At the r2SCAN level, CaCoMnGe₂ in I4̄m2 (biaxial ε∥ = +0.5%, (001) plane) shows an atomic volume of 18 Å^3/atom.